Computed values

At the HSE06 level, a-Hf0.5Zr0.5O2/a-SiO2 interface with a nearby oxygen vacancy (d = 5.6 Å from interface 1 into a-Hf0.5Zr0.5O2, local coordination 3 × Zr) (remark: one site in one model; not converged with the cell's size; a lower structure may be missing; this method missed its lab check) shows a trap energy E_T − E_V for the +2/+1 transition, with respect to the a-Hf0.5Zr0.5O2 valence band of 4.12 eV, a trap depth below the conduction band of amorphous Hf0.5Zr0.5O2, +2/+1 transition of 1.19 eV, a trap energy E_T − E_V for the +2/+1 transition, with respect to the a-SiO2 valence band of 4.80 eV and a trap depth below the conduction band of amorphous SiO2, +2/+1 transition of 2.67 eV.